Within harmonic transition-state theory on RPBE//rev-vdW-DF2, the decomposition of SiH₃Cl* to SiH₂Cl* + H* over silicon-terminated tetragonal MoSi₂(112) with preadsorbed bromine (6.5 atoms/nm²) (supercell area of 1.24 nm²) (remark: the surface itself rearranges; the layer has a lower arrangement that the search missed; the barrier may be too high, as the path starts above the reactants' lowest state; the layer rearranges into a higher form than its reference, and a lower one may exist; the reactant is unbound in this method, so this means little) is found to have a log10 of the forward rate constant in s⁻¹ (200 °C) of -5.9, a log10 of the forward rate constant in s⁻¹ (300 °C) of -2.9 and a log10 of the forward rate constant in s⁻¹ (400 °C) of -0.7.

the surface step Ir(acac)3* → Ir(acac)2* + acac* on a slab of Ir(211) carrying 5.5 preadsorbed CH₃ per nm² (1.82 nm² cell, acac: acetylacetonate) was studied in harmonic transition-state theory on optB88-vdW//rev-vdW-DF2 (remark: the same calculation in rev-vdW-DF2 missed its lab check on clean surfaces' barriers; may be too fast, as any rise to the separated fragments isn't counted), where its log10 of the forward rate constant in s⁻¹ (200 °C) equals -13.4, its log10 of the forward rate constant in s⁻¹ (300 °C) equals -8.8, its log10 of the forward rate constant in s⁻¹ (400 °C) equals -5.6 and its log10 of the reaction probability per collision from the gas (300 °C, if the layer doesn't block it) equals -19.5.

the reaction Ru(acac)(CO)* → Ru(acac)* + CO* on Al/Ru-terminated RuAl(110) (acac: acetylacetonate) was studied in harmonic transition-state theory on optB88-vdW//rev-vdW-DF2 (remark: the same calculation in rev-vdW-DF2 missed its lab check on barriers), where its log10 of the forward rate constant in s⁻¹ (200 °C) equals 8.0, its log10 of the forward rate constant in s⁻¹ (300 °C) equals 9.0, its log10 of the forward rate constant in s⁻¹ (400 °C) equals 9.7 and its log10 of the backward rate constant in s⁻¹ (300 °C, per site at unit coverages) equals 6.8.

Within harmonic transition-state theory on r²SCAN+rVV10//rev-vdW-DF2, the surface reaction Si₃H₈* ⟶ SiH₃SiH₂SiH₂* + H* over Si-terminated MnP-type RhSi (011) (b < a < c) bearing 12.6 Si per nm² of precoverage (supercell area of 1.58 nm²) (remark: the same calculation in rev-vdW-DF2 missed its lab check on clean surfaces' barriers; the search may have missed a lower arrangement of the layer) is found to have a log10 of the forward rate constant in s⁻¹ (200 °C) of 9.6, a log10 of the forward rate constant in s⁻¹ (300 °C) of 9.9, a log10 of the forward rate constant in s⁻¹ (400 °C) of 10.2, a log10 of the backward rate constant in s⁻¹ (300 °C, per site at unit coverages) of 2.2 and a log10 of the reaction probability per collision from the gas (300 °C) of -2.0.

the elementary step Si₃H₈* → SiH₃SiH₂SiH₂* + H* on RuSi(110) (CsCl structure, Ru/Si termination) precovered with 7.2 Cl nm⁻² (supercell area of 0.97 nm²) was studied in harmonic transition-state theory on rev-vdW-DF2 (remark: this method missed its lab check on clean surfaces' barriers; the surface itself rearranges; the layer rearranges into a higher form than its reference, and a lower one may exist; it may split as it lands; the barrier may be too high, as the path starts above the reactants' lowest state; the saddle has no imaginary mode on a rigid slab; the saddle is mainly another motion than the bond's breaking), where its log10 of the forward rate constant in s⁻¹ (200 °C) equals 1.3, its log10 of the forward rate constant in s⁻¹ (300 °C) equals 3.3 and its log10 of the forward rate constant in s⁻¹ (400 °C) equals 4.7.

Within harmonic transition-state theory on rev-vdW-DF2, the reaction PH2* → PH* + H* on Al/Cu-terminated θ-CuAl2(101) (remark: this method missed its lab check on barriers) is found to have a log10 of the forward rate constant in s⁻¹ (200 °C) of 6.4, a log10 of the forward rate constant in s⁻¹ (300 °C) of 7.6, a log10 of the forward rate constant in s⁻¹ (400 °C) of 8.4 and a log10 of the backward rate constant in s⁻¹ (300 °C, per site at unit coverages) of 5.6.

the reaction Ni(CH₂CHCH₂)₂* → Ni(CH₂CHCH₂)(CH₂CCH₂)* + H* on Si-terminated NiSi₂(111) precovered with 5.2 CH₃ per nm² (supercell area of 1.15 nm²) was studied in harmonic transition-state theory on r²SCAN+rVV10//rev-vdW-DF2 (remark: the same calculation in rev-vdW-DF2 missed its lab check on clean surfaces' barriers; the surface itself rearranges; may be too fast, as any rise to the separated fragments isn't counted), where its log10 of the forward rate constant in s⁻¹ (200 °C) equals -3.8, its log10 of the forward rate constant in s⁻¹ (300 °C) equals -0.9, its log10 of the forward rate constant in s⁻¹ (400 °C) equals 1.2 and its log10 of the reaction probability per collision from the gas (300 °C, if the layer doesn't block it) equals -3.8.

Within harmonic transition-state theory on r²SCAN+rVV10//rev-vdW-DF2, the reaction CuI* + H* → Cu* + HI* on Al/Cu-terminated η2-CuAl(001) (axes b < c < a) (remark: the same calculation in rev-vdW-DF2 missed its lab check on barriers; no saddle, and the path may rise further) is found to have a log10 of the forward rate constant in s⁻¹ (200 °C, per site at unit coverages) of -11.4, a log10 of the forward rate constant in s⁻¹ (300 °C, per site at unit coverages) of -7.2, a log10 of the forward rate constant in s⁻¹ (400 °C, per site at unit coverages) of -4.2 and a log10 of the backward rate constant in s⁻¹ (300 °C, per site at unit coverages) of 12.2.

the reaction MoCp(CO)2(NO)* + O* → Mo(CO)2(NO)* + cyclo[CH(O)CHCHCHCH]* on Mo(321) precovered with 10.8 O per nm² (supercell area of 1.67 nm²) was studied in harmonic transition-state theory on optB88-vdW//rev-vdW-DF2 (remark: the same calculation in rev-vdW-DF2 missed its lab check on clean surfaces' barriers; the surface itself rearranges; the layer rearranges into a higher form than its reference, and a lower one may exist; only an estimate, as no saddle converged; may be too fast, as any rise to the separated fragments isn't counted), where its log10 of the forward rate constant in s⁻¹ (200 °C, per site at unit coverages) equals -44.1, its log10 of the forward rate constant in s⁻¹ (300 °C, per site at unit coverages) equals -34.0 and its log10 of the forward rate constant in s⁻¹ (400 °C, per site at unit coverages) equals -26.9.

SiH₃N(CH₃)₂* → N(CH₃)₂* + SiH₃* on silicon-terminated C54-TiSi₂(111) with 13.2 preadsorbed F/nm² (supercell area of 1.36 nm²) was studied in harmonic transition-state theory on RPBE//rev-vdW-DF2 (remark: the surface itself rearranges; the layer rearranges into a lower form than its reference; it may split as it lands; the layer has a lower arrangement that the search missed; the barrier may be too high, as the path starts above the reactants' lowest state; counts from the reactant's rearranged layer; the top may be too high, as its layer is in a higher form than the reactant's; the search may have missed a lower arrangement of the layer; may include a further rebuilding of the surface; the layer is metastable; may be too fast, as any rise to the separated fragments isn't counted), where its log10 of the forward rate constant in s⁻¹ (200 °C) equals -10.3, its log10 of the forward rate constant in s⁻¹ (300 °C) equals -6.3 and its log10 of the forward rate constant in s⁻¹ (400 °C) equals -3.5.

Within harmonic transition-state theory on RPBE//rev-vdW-DF2, the surface reaction AlCl₃(ads) → AlCl₂(ads) + Cl(ads) on Al/Rh-terminated RhAl(110) initially covered with CH₂CHCH₂ at 3.0 per nm² (supercell area of 1.01 nm²) (remark: may be too fast, as any rise to the separated fragments isn't counted) is found to have a log10 of the forward rate constant in s⁻¹ (200 °C) of 3.2, a log10 of the forward rate constant in s⁻¹ (300 °C) of 4.9, a log10 of the forward rate constant in s⁻¹ (400 °C) of 6.0 and a log10 of the reaction probability per collision from the gas (300 °C, if the layer doesn't block it) of -5.2.

Within harmonic transition-state theory on optB88-vdW//rev-vdW-DF2, the reaction Pt(CH3)2(CO)2* → Pt(CH3)(CO)2* + CH3* on Si-terminated PtSi(011) (axes b < a < c) precovered with 2.5 H per nm² (1.58 nm² cell) (remark: the same calculation in rev-vdW-DF2 missed its lab check on clean surfaces' barriers; it may split as it lands; may be too fast, as any rise to the separated fragments isn't counted) is found to have a log10 of the forward rate constant in s⁻¹ (200 °C) of 9.9, a log10 of the forward rate constant in s⁻¹ (300 °C) of 10.3 and a log10 of the forward rate constant in s⁻¹ (400 °C) of 10.6.

Within harmonic transition-state theory on optB88-vdW//rev-vdW-DF2, CH₂C(O)CHCHCHC* + O* -> CH₂C(O)CCHCHC* + OH* on Pt (111) (remark: the same calculation in rev-vdW-DF2 missed its lab check on barriers) is found to have a log10 of the forward rate constant in s⁻¹ (200 °C, per site at unit coverages) of 2.7, a log10 of the forward rate constant in s⁻¹ (300 °C, per site at unit coverages) of 4.6, a log10 of the forward rate constant in s⁻¹ (400 °C, per site at unit coverages) of 6.0 and a log10 of the backward rate constant in s⁻¹ (300 °C, per site at unit coverages) of 5.3.

Within harmonic transition-state theory on rev-vdW-DF2, the reaction CoCp2* → Co(Cp)* + (Cp)* on Co/Si-terminated CoSi(100) precovered with 1.9 (Cp) per nm² (supercell area of 1.56 nm²) (remark: this method missed its lab check on clean surfaces' barriers; a lower path may have been missed; DFT didn't follow the whole path; may be too fast, as any rise to the separated fragments isn't counted) is found to have a log10 of the forward rate constant in s⁻¹ (200 °C) of -5.8, a log10 of the forward rate constant in s⁻¹ (300 °C) of -2.6, a log10 of the forward rate constant in s⁻¹ (400 °C) of -0.4 and a log10 of the reaction probability per collision from the gas (300 °C, if the layer doesn't block it) of -9.3.

the dissociation of Al(C₂H₅)₃* into Al(C₂H₅)₂* and C₂H₅* on the Al-terminated Al₃Ta(110) slab precovered by CH₃ at 7.2 per nm² (supercell area of 1.4 nm²) was studied in harmonic transition-state theory on rev-vdW-DF2 (remark: this method missed its lab check on clean surfaces' barriers; it may split as it lands; the layer has a lower arrangement that the search missed; only an estimate, as no saddle converged; may be too fast, as any rise to the separated fragments isn't counted), where its log10 of the forward rate constant in s⁻¹ (200 °C) equals -7.9, its log10 of the forward rate constant in s⁻¹ (300 °C) equals -4.7 and its log10 of the forward rate constant in s⁻¹ (400 °C) equals -2.5.

the reaction H2* → 2 H* on Ru(0001) precovered with 3.1 Me-amd per nm² (1.59 nm² cell, Me-amd: N,N'-dimethylacetamidinate) was studied in harmonic transition-state theory on RPBE//rev-vdW-DF2 (remark: an adsorbed state may be short-lived; no saddle was found on the path), where its log10 of the forward rate constant in s⁻¹ (200 °C) equals 13.0, its log10 of the forward rate constant in s⁻¹ (300 °C) equals 13.1 and its log10 of the forward rate constant in s⁻¹ (400 °C) equals 13.1.